DFT results

Within rev-vdW-DF2, NiH(tmeda)Cl adsorbed on Al-terminated NiAl(100) (tmeda: tetramethylethylenediamine) is found to have a d_max(C-N) within the adsorbate of 1.50 Å, a carbon–carbon bond length in the adsorbate of 1.53 Å, a d(Ni–Cl) in the adsorbate of 2.51 Å and a d(Ni–H) in the adsorbate of 1.69 Å.